Computed values

crystal	symmetry	system	functional	remark	ionization potential [eV]	measured
(100)-oriented Cd4FeOSe4 surface	I-4	slab thickness = 4.5 Å	r2SCAN+rVV10	-	5.24	-
CaZnAsCl	R-3m	sheet, 2 layers	HSE06+D3	-	5.27	-
(0001)-oriented bismuth sulfide surface	R-3c	slab thickness = 12.4 Å	DFT (PBEsol)	-	4.77	-
YHBrI	-	neutral Vac_Y defect in a sheet, 36-atom host supercell	DFT (PBEsol)	doubtful	5.61	-
Hf3SnS8	P2/m	atomically thin sheet, 2-layer	r2SCAN+rVV10	-	6.86	-
Sr2SeBr2	-	Te substituting for Br in a sheet, 1 in 14	TASK	-	6.43	-
(11-20)-oriented zinc cyanamide surface	R-3m	slab thickness = 9.7 Å	DFT (PBEsol)	-	5.50	-
(100)-oriented KLiCrO4 surface	I-4	slab thickness = 11.0 Å	hybrid DFT (HSE06)	-	6.66	-
(010)-oriented cadmium telluride surface	Pbca	slab thickness = 9.2 Å	WC	-	5.41	CdTe (F-43m): ionisation energy 5.72 eV
(100)-oriented Pb3Sn2SeTe4 surface	I4/mmm	slab thickness = 8.9 Å	DFT (r2SCAN)	-	4.60	-
LiI	Fm-3m	(110) surface, 4.2 Å film	hybrid DFT (HSE06)	-	6.74	LiI (Fm-3m): ionisation energy 7.3 eV (photoemission threshold)
(110)-oriented zincblende beryllium polonide surface	-	slab thickness = 10.3 Å	DFT (PBEsol)	-	4.74	-
KCNS	-	film, in (010) orientation,, film thickness ~13 Å	MS2	-	6.10	-
FrCdP	P4/nmm	(100) surface, 6.7 Å film	DFT (r2SCAN)	-	3.16	-
(10-10)-oriented ScGaO3 surface	P6_3/mmc	slab thickness = 11.4 Å	hybrid DFT (HSE06)	-	5.83	-
KTlO2	R-3m	(11-20) surface, 5.2 Å film	DFT (PBEsol)	-	4.68	-
(11-20)-oriented FrYO2 surface	P6_3/mmc	slab thickness = 8.9 Å	BEEF-vdW	-	2.96	-
(11-20)-oriented BaNbRhO6 surface	P312	slab thickness = 5.3 Å	DFT (LDA)	-	5.64	-
(010)-oriented Li2PbGeS3Se surface	Cm	slab thickness = 9.2 Å	HSE03	-	5.59	-
(001)-oriented gadolinium niobate surface	P2/c	slab thickness = 10.6 Å	DFT (PBEsol)	-	7.10	-
(100)-oriented Ag2SnS2Te surface	Cmc2_1	slab thickness = 6.1 Å	GAM	-	5.50	-
(11-20)-oriented ScBN2 surface	P3m1	slab thickness = 4.6 Å	vdW-DF-cx	-	3.09	-
(11-20)-oriented RbY2TlS4 surface	P-6m2	slab thickness = 10.0 Å	HISS	-	4.86	-
(001)-oriented ordered Si0.5Sn0.5 surface	Pnnm	hydrogen-terminated film, 10.6 Å thick	DFT (r2SCAN)	-	4.80	-
BaSnNb2O8	C2/m	(100) surface, 4.5 Å film	DFT (r2SCAN)	-	6.14	-
(001)-oriented RuSeTe surface	P2_13	slab thickness = 12.3 Å	rVV10	-	5.00	-
(100)-oriented PdTl2Br2Cl4 surface	I4/mmm	slab thickness = 6.9 Å	SG4	-	6.80	-
(11-20)-oriented CsTlO2 surface	R-3m	slab thickness = 5.3 Å	DFT (PBEsol)	-	4.20	-
α-Ga2O3	R-3c	(0001) surface, 9.0 Å film	DFT (PBEsol)	-	6.94	-
HfPtS3Se	-	P_Se defect in a sheet, 25% P-doped	DFT (PBEsol)	doubtful	6.00	-
(010)-oriented Ga2AlB2As5 surface	Cm	slab thickness = 7.4 Å	hybrid DFT (HSE06)	-	5.55	-
ZnAlPS	-	film, in (11-20) orientation,, ~13 Å thick, indexed on the ordered crystal's axes, outermost P replaced by As	sX-LDA	-	6.33	-